Calculated properties

formula	space group	method	volume [Å³ per atom]
Ag5SiO4	Pnnm, no. 58	r²SCAN	14.2
calcium yttrium cobalt oxide (Ca7YCo2O12)	R3, no. 146	r2SCAN+U	12.1